1. Ru4Ni4Ge3Si5 (Pm): PBEsol mean distance from the Ru site to its first shell of neighbours 2.505 Å